Calculations on the MgVCo2(110) surface (P4/mmm, No. 123) (6.1-Å-thick slab) with r²SCAN+rVV10 (remark: doubtful: it includes the strain energy of another functional's geometry) yield a γ_surf of 2.36 J/m².

With hybrid DFT (HSE06), we obtain for the Ba3Mg2(101) surface (P4/mmm, No. 123) (8.4-Å-thick slab) (remark: doubtful: it includes the strain energy of another functional's geometry) a γ_surf of 0.45 J/m².